Cl diffusion along the coincidence interface of Cu(111) with two sheets of 2H-MoS2, coincidence-site match of 19:12 surface cells, θ = 6.6°, MoS2 strain -0.2%, -0.2% by RPBE+D4 (remark: the same calculation in r2SCAN missed its lab check; an idealized interface) → solute segregation energy from the preferred site in bulk copper (negative for binding) -1.43 eV
Mn diffusion along the Σ13 (510)[001] symmetric tilt grain boundary in fcc Cu by r²SCAN (remark: this method missed its lab check) → solute segregation energy from the preferred site in bulk copper (negative for binding) -0.60 eV
Sn diffusion along the coincidence interface of Cu(111) with Ta-terminated trigonal Ta2N(0001), matched at 13:9 surface cells, rotated by 13.9°, Ta2N strained by -1.2% and -1.2% by GGA-PBEsol (remark: the same calculation in r2SCAN missed its lab check; an idealized interface) → solute segregation energy from the preferred site in bulk copper (negative for binding) -0.34 eV